At the PBEsol level, monoclinic GdNbO4 (+1% biaxial strain in the (001) plane) shows a longest center-to-vertex distance in the O coordination polyhedron of 1.916 Å and a strain along the (001) plane normal of -0.899 %.
According to r2SCAN+D3(BJ), C15H30InN3O3S3 (space group P-1) (at 1.5 GPa) has a longest center-to-vertex distance in the O coordination polyhedron of 1.277 Å and a relative change in volume ΔV/V_0 of -9.950 %.
At the r²SCAN level, O6 Te1 W1 (space group Cmmm) (-1.6% biaxial strain in the (100) plane) shows a longest center-to-vertex distance in the O coordination polyhedron of 1.928 Å and a strain along the (100) plane normal of 0.555 %.
According to HSE06, Cd1 O3 Zr1 (space group Pnma) (at 10 GPa) has a longest center-to-vertex distance in the O coordination polyhedron of 2.333 Å and a relative change in volume ΔV/V_0 of -4.808 %.
At the r²SCAN level, Ca1 Cu3 O4 (space group Cmmm) (-1.5% uniaxial strain along [010]) shows a longest center-to-vertex distance in the O coordination polyhedron of 1.928 Å and a mean strain normal to the load axis of 0.402 %.
According to HSE06+D3, β-TeO2 (space group Pbca) (-0.8% uniaxial strain along [001]) has a longest center-to-vertex distance in the O coordination polyhedron of 2.123 Å.
According to r²SCAN, O2 Sn2 Ti5 V1 (space group Amm2) (at 3 GPa) has a longest center-to-vertex distance in the O coordination polyhedron of 2.089 Å and a relative change in volume ΔV/V_0 of -2.087 %.
At the r²SCAN level, Mo1 O6 Sr3 (space group P2_1/c) (-2% biaxial strain in the (100) plane) shows a longest center-to-vertex distance in the O coordination polyhedron of 1.936 Å and a strain along the (100) plane normal of 2.647 %.
According to r²SCAN, Sr2TeSeV4O16 (space group C2/m) (at 1.5 GPa) has a longest center-to-vertex distance in the O coordination polyhedron of 1.759 Å and a relative change in volume ΔV/V_0 of -3.364 %.
At the HSE06+D3 level, C4H4O2 (space group P-1) (at 1 GPa) shows a longest center-to-vertex distance in the O coordination polyhedron of 1.236 Å and a relative change in volume ΔV/V_0 of -7.313 %.
According to r2SCAN+D3(BJ), C4H10N2O4 (space group Pccn) (+1% biaxial strain in the (010) plane) has a longest center-to-vertex distance in the O coordination polyhedron of 1.266 Å and a strain along the (010) plane normal of -0.789 %.
At the r²SCAN level, brannerite-type ZnV2O6 (space group C2/m) (+1.5% biaxial strain in the (010) plane) shows a longest center-to-vertex distance in the O coordination polyhedron of 1.837 Å and a strain along the (010) plane normal of -1.114 %.
At the r2SCAN+D3(BJ) level, C5 Fe1 O5 (space group C2/c) (at 4 GPa) shows a longest center-to-vertex distance in the O coordination polyhedron of 1.144 Å and a relative change in volume ΔV/V_0 of -17.08 %.
According to r²SCAN, perovskite LaLuO3 (-2.4% biaxial strain in the (100) plane) has a longest center-to-vertex distance in the O coordination polyhedron of 2.513 Å and a strain along the (100) plane normal of 2.097 %.
At the r²SCAN level, thortveitite-type Mg2As2O7 (+1% uniaxial strain along [010]) shows a longest center-to-vertex distance in the O coordination polyhedron of 1.714 Å and a mean strain normal to the load axis of -0.318 %.
At the rVV10 level, C10H24P2O4 (space group C2/m) (-2% uniaxial strain along [001]) shows a longest center-to-vertex distance in the O coordination polyhedron of 1.269 Å and a mean strain normal to the load axis of 1.046 %.
According to HSE06, Ag1 Au1 La2 O4 (space group P-1) (-1% uniaxial strain along [010]) has a longest center-to-vertex distance in the O coordination polyhedron of 2.447 Å and a mean strain normal to the load axis of 0.311 %.
According to r2SCAN+D3(BJ), C10H6O6 (space group C2/c) (at 1.5 GPa) has a longest center-to-vertex distance in the O coordination polyhedron of 1.365 Å and a relative change in volume ΔV/V_0 of -7.844 %.
At the r²SCAN level, y-Y2Si2O7 (+1% biaxial strain in the (010) plane) shows a longest center-to-vertex distance in the O coordination polyhedron of 1.684 Å and a strain along the (010) plane normal of -0.811 %.
According to r²SCAN, I4 In1 O12 Rb1 (space group C2) (-0.5% biaxial strain in the (001) plane) has a longest center-to-vertex distance in the O coordination polyhedron of 2.142 Å and a strain along the (001) plane normal of 0.341 %.
According to PBEsol, Cr1 Li1 O2 (space group C2/m) (-0.75% biaxial strain in the (001) plane) has a longest center-to-vertex distance in the O coordination polyhedron of 2.108 Å and a strain along the (001) plane normal of 0.430 %.
According to r2SCAN+rVV10, O8 S2 Sn1 (space group C2/m) (at 3 GPa) has a longest center-to-vertex distance in the O coordination polyhedron of 1.521 Å and a relative change in volume ΔV/V_0 of -9.058 %.
According to HSE06+D3, C17H15NO4 (space group P1) (at 4.5 GPa) has a longest center-to-vertex distance in the O coordination polyhedron of 1.229 Å and a relative change in volume ΔV/V_0 of -17.17 %.
At the r²SCAN level, monoclinic SrAl2O4 (-1.5% biaxial strain in the (100) plane) shows a longest center-to-vertex distance in the O coordination polyhedron of 1.769 Å and a strain along the (100) plane normal of 1.139 %.
At the r²SCAN level, Ga2 Mn1 O8 Sb1 (space group Cmmm) (at 15 GPa) shows a longest center-to-vertex distance in the O coordination polyhedron of 1.979 Å and a relative change in volume ΔV/V_0 of -5.973 %.
According to r²SCAN, orthorhombic LaTiO3 (space group Pnma) (-0.8% uniaxial strain along [001]) has a longest center-to-vertex distance in the O coordination polyhedron of 2.016 Å and a mean strain normal to the load axis of 0.292 %.
At the HSE06+D3 level, C4H5IN2O (space group P-1) (-4.5% biaxial strain in the (010) plane) shows a longest center-to-vertex distance in the O coordination polyhedron of 1.395 Å and a strain along the (010) plane normal of 3.093 %.
At the HSE06 level, triclinic CaGe2O5 (-2.25% biaxial strain in the (001) plane) shows a longest center-to-vertex distance in the O coordination polyhedron of 1.950 Å and a strain along the (001) plane normal of 1.415 %.
At the rVV10 level, C6H15N3O7 (space group P21) (at 1 GPa) shows a longest center-to-vertex distance in the O coordination polyhedron of 1.383 Å and a relative change in volume ΔV/V_0 of -4.420 %.
At the r²SCAN level, perovskite BiInO3 (space group Pna2_1) (+0.8% uniaxial strain along [010]) shows a longest center-to-vertex distance in the O coordination polyhedron of 2.525 Å and a mean strain normal to the load axis of -0.251 %.
At the HSE06 level, Al2 Nb1 O8 V1 (space group Pmma) shows a longest center-to-vertex distance in the O coordination polyhedron of 1.838 Å.
At the HSE06 level, Gd2S3-type Y2O3 (space group Pnma) (at 10 GPa) shows a longest center-to-vertex distance in the O coordination polyhedron of 2.557 Å and a relative change in volume ΔV/V_0 of -5.547 %.